Computed values

the aqueous reaction H2O2 + Ge(SiH3)2(OSiH3)2 → H2O + Ge(SiH3)(OSiH3)3 (undissociated molecules at 1 mol/L in pure water, no explicit solvent) was studied in ωB97M-V/SMD//B3LYP-D4 (remark: checked against only a few measurements), where its Gibbs energy of reaction at 25 °C equals -456.5 kJ/mol and its electronic energy of reaction equals -473.7 kJ/mol.
Within CCSD(T)//ωB97X-D3(BJ), the gas-phase dissociation SiO(OH)2 → SiO(OH) + OH (remark: not checked against measurements) is found to have a bond dissociation energy at 0 K of 5.44 eV.
Re at the Σ13 (431)[-111] symmetric tilt grain boundary in bcc Mo (Mo substitutional site, 3.5 Å off the boundary plane, 1 solute/1.01 nm²) was studied in DFT (r2SCAN) (remark: this method missed its lab check), where its segregation energy from a substitutional site in bulk Mo (negative if bound) equals -0.05 eV.
Within RPBE//rev-vdW-DF2, the reaction ScI3* + Al* → ScI2* + AlI* on Al/Sc-terminated Al3Sc(111) (remark: this method puts whole depositions too far uphill) is found to have a reaction energy (each species adsorbed separately) of 0.51 eV.
Within HSE06 ΔSCF on r²SCAN+rVV10 geometries, a C atom (bonded to H, 2 C and Hf; one of 5 alike) of intact adsorbed HfCp(NMe2)3 on clean monoclinic HfO2(-111) surface (adsorbed at a surface density of 0.76 × 10¹⁴ per cm²) (remark: its lab check passed, but had no case like this) is found to have a core-level C 1s binding energy (from the vacuum level of the adsorbate-free surface, calibrated to one measured line) of 289.83 eV.
Within DFT (r2SCAN), an O atom (bonded to 2 In and 1 Ga; 2.83 Å from the defect) at an O vacancy holding one H (charge +1; as H on metal; the missing O was bonded to 2 In, 1 Ga and 1 Zn; nearest metals Ga at 1.9 Å, In at 2.4 Å, In at 2.5 Å, Zn at 2.6 Å and In at 3.4 Å) in a-In–Ga–Zn–O with cation ratio In:Ga:Zn = 3:1:1 (remark: such values missed their lab check; a learned potential made the glass) is found to have a quadrupole coupling C_Q of ¹⁷O of 3.70 MHz and a field-gradient asymmetry η of 0.69.
Within harmonic transition-state theory on RPBE//rev-vdW-DF2, the reaction Ru(CH3)Cp(CO)2* + O* → Ru(cyclo[CCHCHCHCH])(CH3)(CO)2* + OH* on Ru(0001) is found to have a log10 of the forward rate constant in s⁻¹ (200 °C, per site at unit coverages) of -0.4, a log10 of the forward rate constant in s⁻¹ (300 °C, per site at unit coverages) of 1.9, a log10 of the forward rate constant in s⁻¹ (400 °C, per site at unit coverages) of 3.6 and a log10 of the backward rate constant in s⁻¹ (300 °C, per site at unit coverages) of -3.5.
Within rev-vdW-DF2, Co/Si-terminated CoSi(100) with adsorbed CoH(PF3)3 is found to have a Co-H bond length within the adsorbate of 1.66 Å.
Within DFT (LDA), wz-AlN with a cation-site Ga concentration of 16.7% (zero stress, single Al40Ga8N48 SQS, homogeneous polarization switching via the nonpolar h-BN-like phase) (remark: the same calculation in r2SCAN+rVV10 missed its lab check; real films switch at far lower fields) is found to have an intrinsic coercive field from the path's steepest slope (forward) of 33.2 MV/cm and an intrinsic coercive field from the path's steepest slope (backward) of 33.2 MV/cm.
cubic NbN (Fm-3m) (tensile loading in the [100] direction, uniaxial stress state) was studied in DFT (PBEsol) (remark: in r2SCAN the structure is unstable, or nearly so, even before it's strained), where its true tensile stress (at 15% tensile strain) equals 31.2 GPa.
Dissolved Mg in TiAl3 (I4/mmm) (rich limits set by the pure elements or spontaneous vacancies, ignoring other compounds) was studied in PBEsol on r²SCAN geometries (remark: the same calculation in r2SCAN missed its lab check; this route is in doubt), where its equilibrium activation energy of diffusion by Al vacancies, from its most stable site (Ti-rich) equals 2.78 eV and its equilibrium activation energy of diffusion by Al vacancies, from its most stable site (Al-rich) equals 3.89 eV.
Within B3LYP-D4/C-PCM, the first transition state in the aqueous oxidation of the Si-Ge bond of SiH(GeH3)(SiH3)-GeH3 (a cluster model of SiGe) by HO2⁻ (3 further explicit waters, etchant at 1 mol/L, multistep oxidation; at this point: Si-O forms) is found to have a Si-Ge distance (bond to the leaving group) of 2.393 Å, a magnitude of the imaginary frequency of 81 cm-1, a Si-O distance (forming bond) of 2.250 Å and an angle between the forming bond and the bond to the leaving group of 85 degrees.
An O atom (neighbours Ga at 1.84 Å (which has 4 O), Ga at 2.01 Å (5 O), In at 2.08 Å (6 O); 2.77 Å from the defect) at an O vacancy (charge +2; the missing O was bonded to 2 In and 1 Ga; nearest metals In at 2.1 Å, In at 2.4 Å, Ga at 2.6 Å, Ga at 3.6 Å and In at 3.7 Å) in amorphous In-Ga oxide (In:Ga = 1:1) was studied in DFT (r2SCAN) (remark: not checked against measurements; a learned potential made the glass; includes a lasting rearrangement of the glass; without the cell's charged background, about 0.2 eV higher per unit of positive charge; with the core hole its sign may differ), where its initial-state O 1s binding-energy shift (relative to its element's mean in the defect-free film) equals -0.66 eV and its initial-state O 1s binding-energy shift (relative to the same atom without the defect) equals -0.67 eV.
the reaction CCCCC* → CCCC* + C* on the Si-terminated tetragonal WSi2(112) surface was studied in harmonic transition-state theory on optB88-vdW//rev-vdW-DF2 (remark: the same calculation in rev-vdW-DF2 missed its lab check on barriers; the surface itself rearranges; the saddle has no imaginary mode on a rigid slab), where its log10 of the forward rate constant in s⁻¹ (200 °C) equals -4.5, its log10 of the forward rate constant in s⁻¹ (300 °C) equals -1.3, its log10 of the forward rate constant in s⁻¹ (400 °C) equals 0.9 and its log10 of the backward rate constant in s⁻¹ (300 °C, per site at unit coverages) equals 5.8.
scission of AlClF* into AlF* and Cl* on γ-TiAl(110) terminated by Al was studied in rev-vdW-DF2 (remark: this method puts whole depositions too far uphill), where its reaction energy (each species adsorbed separately) equals 0.39 eV.
Within DFT (PBEsol), V_{Ga}-mediated Zn_{Ga} diffusion in β-Ga2O3 (C2/m) (path: the lowest for long-range travel along one line, charge -4) (remark: the pair may not be bound; not checked against measurements) is found to have a migration barrier of 1.99 eV.